Compound	Symmetry	System	Functional	Result
SnSi3	P3m1	-2.4% biaxial strain in the (0001) plane	GFN1-xTB (tight binding)	ΔE vs. the undeformed cell 12.64 meV per atom; mean biaxial stress (tension positive) -3.384 GPa
GeSi3	P-4m2	+3.6% biaxial strain in the (110) plane	GFN1-xTB (tight binding)	ΔE vs. the undeformed cell 21.04 meV per atom; mean biaxial stress (tension positive) 3.937 GPa
tetragonal B₂NAs	P-4m2, #115	+1% (001) biaxial strain	r²SCAN	ΔE vs. the undeformed cell 2.493 meV per atom; mean biaxial stress (tension positive) 4.351 GPa
trigonal zinc silicon nitride	P3m1, #156	+1% (10-10) biaxial strain	PBE+D3(BJ)	ΔE vs. the undeformed cell 2.421 meV per atom; mean biaxial stress (tension positive) 3.573 GPa
α-GeTe	R3m	-0.75% biaxial strain in the (0001) plane	r²SCAN	ΔE vs. the undeformed cell 0.957 meV per atom; mean biaxial stress (tension positive) -0.717 GPa
theta-tantalum(III) nitride	P-6m2, #187	under uniaxial strain of +1.5% in the [0001] direction	PET-MAD-S 1.6 (machine-learned potential)	ΔE vs. the undeformed cell 5.010 meV per atom; stress along the uniaxial loading direction (positive for tension) 9.751 GPa
CaMg2N2	P-3m1	-1.6% biaxial strain in the (0001) plane	PET-OMat-S+D3(BJ) (machine-learned potential)	ΔE vs. the undeformed cell 5.501 meV per atom; mean biaxial stress (tension positive) -4.436 GPa
zinc-blende AlAs	F-43m	+1.5% uniaxial strain along [111]	GGA-PBE	ΔE vs. the undeformed cell 2.014 meV per atom; stress along the uniaxial loading direction (positive for tension) 1.831 GPa
L11 PtCu	R-3m	+1% biaxial strain in the (0001) plane	MEAM (force field)	ΔE vs. the undeformed cell 2.605 meV per atom; mean biaxial stress (tension positive) 2.938 GPa
rhombohedral ordered In₀.₅Al₀.₅N	R3m, #160	-1.6% (0001) biaxial strain	PET-OMAD-S (machine-learned potential)	ΔE vs. the undeformed cell 6.785 meV per atom; mean biaxial stress (tension positive) -5.423 GPa
wurtzite gallium mononitride	P6₃mc, #186	-2% (0001) biaxial strain	SCAN	ΔE vs. the undeformed cell 12.90 meV per atom; mean biaxial stress (tension positive) -9.013 GPa
niningerite (magnesium monosulfide)	-	under uniaxial strain of +3% in the [001] direction	revPBE+D3(BJ)	ΔE vs. the undeformed cell 6.908 meV per atom; stress along the uniaxial loading direction (positive for tension) 4.288 GPa
zinc-blende ZnSe	F-43m	-1% biaxial strain in the (001) plane	GGA-PBE	ΔE vs. the undeformed cell 1.102 meV per atom; mean biaxial stress (tension positive) -0.753 GPa
rhombohedral GaBAs₂	R3m, #160	under biaxial strain of -2.25% in the (0001) plane, other dimensions fixed	MACE-MPA-0+D3(BJ) (machine-learned potential)	ΔE vs. the undeformed cell 9.728 meV per atom; mean biaxial stress (tension positive) -3.966 GPa
trigonal Zn₂MgO₃	P3m1, #156	under uniaxial strain of +1.5% in the [0001] direction, other dimensions fixed	rigid-ion Morse (force field)	ΔE vs. the undeformed cell 1.861 meV per atom; stress along the uniaxial loading direction (positive for tension) 3.381 GPa
antifluorite dipotassium monosulfide	-	under uniaxial strain of +1% in the [111] direction	GGA-PBE	ΔE vs. the undeformed cell 0.255 meV per atom; stress along the uniaxial loading direction (positive for tension) 0.213 GPa
zinc-blende cadmium(II) telluride	F-43m, #216	under uniaxial strain of +0.8% in the [110] direction	PBEsol+D3	ΔE vs. the undeformed cell 0.241 meV per atom; stress along the uniaxial loading direction (positive for tension) 0.271 GPa
ringwoodite (dimagnesium silicate)	-	+0.8% (001) biaxial strain	GGA-PBEsol	ΔE vs. the undeformed cell 1.167 meV per atom; mean biaxial stress (tension positive) 2.781 GPa
rhombohedral carbon	R-3m, #166	under biaxial strain of -3% in the (0001) plane, other dimensions fixed	GFN1-xTB (tight binding)	ΔE vs. the undeformed cell 78.86 meV per atom; mean biaxial stress (tension positive) -51.98 GPa
trigonal lanthanum oxyselenide	P-3m1, #164	under uniaxial strain of +1.5% in the [0001] direction	PET-MAD-S 1.6 (machine-learned potential)	ΔE vs. the undeformed cell 1.397 meV per atom; stress along the uniaxial loading direction (positive for tension) 1.389 GPa
cubic columbium carbide	-	under biaxial strain of +1.6% in the (001) plane, other dimensions fixed	PET-OMat-S (machine-learned potential)	ΔE vs. the undeformed cell 12.13 meV per atom; mean biaxial stress (tension positive) 10.23 GPa
6H-carborundum	-	+2.4% (11-20) biaxial strain	MEAM (force field)	ΔE vs. the undeformed cell 17.43 meV per atom; mean biaxial stress (tension positive) 10.96 GPa
phi-In₂Ag	I4/mcm, #140	+1% (001) biaxial strain	PET-MAD-S 1.6 (machine-learned potential)	ΔE vs. the undeformed cell 1.005 meV per atom; mean biaxial stress (tension positive) 0.723 GPa
rock-salt SrS	Fm-3m	+4.5% shear strain between [001] and [110]	CHGNet 0.3.0 (machine-learned potential)	ΔE vs. the undeformed cell 1.991 meV per atom; σ_shear 0.508 GPa